Simulation summary

| crystal | case | functional | remark | quadrupole coupling C_Q of ¹⁷O [MHz] | field-gradient asymmetry η |
|---|---|---|---|---|---|
| amorphous InGaZnO4 | O atom (bonded to 2 In and 1 Ga; 3.77 Å from the defect) at interstitial H (charge -1; as H on metal; nearest metals In at 1.7 Å, Ga at 1.9 Å, Ga at 2.9 Å, In at 3.4 Å and In at 3.5 Å) | r2SCAN | such values missed their lab check; a learned potential made the glass; usually not the lowest form at this charge | 6.26 | 0.25 |